Compound & Space group & System & Theory & Remark & Result \\
\hline
V3NbRu2 & P4/mmm & lattice parameters set to V3NbFe2 values & DFT-PBEsol & - & N(E) within ~0.2 eV of E_F 1.000 states/eV per atom \\
Fe3Al2 & Fdd2 & (010)-plane biaxial strain: -2.4% & MEAM (force field) & - & E(ε) − E(0) 11.25 meV atom⁻¹; mean in-plane stress σ_∥ (positive = tensile) -6.092 GPa \\
Mn7Ni & Pmmm & - & DFT-PBEsol & doubtful & formation enthalpy 0.00 eV atom⁻¹ \\
PtCuAl3 & Imm2 & - & rSCAN & - & N(E) within ~0.2 eV of E_F 0.232 states/eV per atom \\
Ca2MgGeN & P4/mmm & - & SevenNet-l3i5 (machine-learned potential) & - & elastic stiffness coefficient c44 44.51 GPa; polycrystalline Poisson's ratio ν (Hill average) 0.241; polycrystalline longitudinal sound velocity 6.243 km s⁻¹; transverse sound velocity v_t of the polycrystalline aggregate 3.646 km s⁻¹; Debye temperature Θ_D from the average sound velocity 443.9 K \\
Rn & P6_3/mmc & - & r²SCAN+rVV10 & - & computed E_g (direct) 5.354 eV \\
Ti6C3S2 & C2/m & +2% biaxial strain in the (100) plane & DFT-PBEsol & - & computed VBM–CBM gap 0.00 eV \\
HfFe5 & F-43m & - & PBEsol+DMFT & - & largest paramagnetic-state d-shell local moment at long times 2.314 Bohr magnetons; max. instantaneous d moment 2.643 Bohr magnetons \\